Calculated properties

When MnP-type NiGe is calculated with PBEsol, the density of states within about 0.2 eV of the Fermi level is 0.273 states/eV per atom.